DFT results

r²SCAN+rVV10 run on pristine Pt(111), MoO2Cl2 adsorbed on a full inhibitor layer of bis(dimethylamino)dimethylsilane (bound by SiMe2(NMe2)2 → SiC6H17N2* + ½ H2; 1.2 per nm²), less one molecule per cell,, A = 1.67 nm² per cell finished: nearest-neighbour distance from the molecule's Cl to surface Pt = 2.36 Å, nearest-neighbour distance from the molecule's Mo to surface Pt = 2.51 Å, height of the precursor Mo atom above the topmost heavy atom of the undisturbed layer = -2.5 Å, net Bader charge of the adsorbed molecule = -0.37 e